Calculated properties

Task: estimate the r2SCAN + a Boltzmann size-effect model result for Mo (molybdenum) in Im-3m ((001) top surface, current in that plane and perpendicular to [100], single crystal with fully diffuse surfaces) (remark: not checked against measurements).
Answer: square-wire resistivity at 295 K (5 nm wide) 18.5 μΩ cm, square-wire resistivity at 295 K (10 nm wide) 12.1 μΩ cm and square-wire resistivity at 295 K (20 nm wide) 8.71 μΩ cm

Task: estimate the harmonic transition-state theory on RPBE//rev-vdW-DF2 result for the reaction AlH(N(CH3)3)* → AlH* + N(CH3)3* on Cu(111).
Answer: log10 of the forward rate constant in s⁻¹ (200 °C) 7.5, log10 of the forward rate constant in s⁻¹ (300 °C) 8.6, log10 of the forward rate constant in s⁻¹ (400 °C) 9.3 and log10 of the backward rate constant in s⁻¹ (300 °C, per site at unit coverages) 13.1

Q: What does harmonic transition-state theory on r2SCAN+rVV10//rev-vdW-DF2 give for the bond scission of adsorbed CH3C(C)CH that gives CH3C(C)C* and H* on ruthenium (0001) (remark: the same calculation in rev-vdW-DF2 missed its lab check on barriers)?
A: The log10 of the forward rate constant in s⁻¹ (200 °C) is 7.5, the log10 of the forward rate constant in s⁻¹ (300 °C) is 8.5, the log10 of the forward rate constant in s⁻¹ (400 °C) is 9.2 and the log10 of the backward rate constant in s⁻¹ (300 °C, per site at unit coverages) is 8.0.

Task: estimate the DFT-HSE06 result for oxygen vacancy (V_O) close to the interface between amorphous HfO2 and amorphous InGa3Zn2O8 (4.1 Å into the amorphous InGa3Zn2O8 from interface 1, at a site bonded to 1 Ga + 2 In) (remark: one site in one model; this method missed its lab check).
Answer: isotropic In-115 hyperfine coupling of the atom with the most spin (charge state +1) 3414.7 MHz

Task: estimate the r2SCAN + a Boltzmann size-effect model result for FeB-type titanium monoboride ((010) top surface, current in that plane and perpendicular to [001], single crystal with fully diffuse surfaces) (remark: not checked against measurements; its bulk resistivity comes from a calculation that missed its lab check).
Answer: thin-film resistivity at 295 K (5 nm thick) 51.6 μΩ cm, thin-film resistivity at 295 K (10 nm thick) 38.5 μΩ cm and thin-film resistivity at 295 K (20 nm thick) 31.7 μΩ cm

Task: estimate the DFT-HSE06 result for a substitutional sulfur impurity at the silicon site in 4H-silicon carbide (in its lowest form at each charge) (remark: not checked against measurements).
Answer: relaxation volume (charge 0) 3.7 Å³, slope of the formation energy with tensile biaxial strain in the (001) plane (charge 0) -176 meV/%, slope of the formation energy with tensile strain under uniaxial stress along [100] (charge 0, minimum over orientations) -115 meV/% and slope of the formation energy with tensile strain under uniaxial stress along [100] (charge 0, maximum over orientations) 21 meV/%

Q: What does rev-vdW-DF2 give for the dissociation of adsorbed NO into adsorbed N and O on Al/Rh-terminated RhAl(110) (remark: this method missed its lab check)?
A: The activation barrier from the adsorbed reactant is 0.46 eV.

Q: What does transition-state theory on HSE06-D3(BJ)//r2SCAN+rVV10 give for the reaction PH3(g) → PH2* + H* (dissociative adsorption) at the two atoms of one dimer (bare Ge and bare Ge) on clean Si(001)-2×1, with its top layer of Ge (2.36 nm² cell) (remark: r2SCAN+rVV10 missed its lab check on barriers)?
A: The log10 of the rate constant of crossing the barrier in s⁻¹ (from the adsorbed state, 800 °C) is 8.0 and the log10 of the rate constant of crossing the barrier in s⁻¹ (from the adsorbed state, 1000 °C) is 8.7.

Task: estimate the RPBE//rev-vdW-DF2 result for splitting of chemisorbed COH into adsorbed CO and a hydrogen adatom on Al-terminated Al3Ta(110).
Answer: activation barrier from the adsorbed reactant 0.81 eV

Q: What does ωB97M-V/C-PCM//B3LYP-D4 give for aqueous-phase Si–N bond breaking by HF in silicon nitride modeled by the SiF3-NH2 cluster (3 further explicit waters, etchant at 1 mol/L, an alternative to the lowest path found, associative path) (remark: this method missed its lab check; a structure keeps a stray imaginary mode; ωB97M-V's Si-N barriers are far below those from measured etch rates)?
A: The Gibbs energy barrier at 25 °C (largest rise from the reactants or any minimum reached first) is 75.9 kJ/mol.

Task: estimate the rev-vdW-DF2 result for a 6-atom Rh cluster on monolayer WS2 (lowest form found, unreacted with the surface) (remark: the same calculation in r2SCAN+rVV10 missed its lab check).
Answer: binding energy per atom against isolated adatoms (positive if bound) 1.06 eV, energy to detach one atom as an isolated adatom 1.69 eV, energy per atom relative to the bulk metal 2.06 eV, binding energy per atom against free atoms (positive if bound) 4.05 eV, energy to split into adsorbed clusters of 4 and 2 atoms 2.47 eV and energy to split into adsorbed clusters of 3 and 3 atoms 3.00 eV

Task: estimate the r2SCAN+rVV10 result for one Mg atom on free-standing graphene with a divacancy whose 4 rim atoms are each terminated by one H (remark: this method missed its lab check).
Answer: binding energy (at its deepest site, against the free atom, positive if bound) 0.18 eV, energy relative to the free atom (at the transition state for passing through) 1.26 eV, energy relative to bulk Mg (at its deepest site) 1.64 eV, energy relative to bulk Mg (at the transition state for passing through) 3.08 eV, energy relative to an adatom on the pristine sheet (at its deepest site) -0.03 eV and energy relative to an adatom on the pristine sheet (at the transition state for passing through) 1.40 eV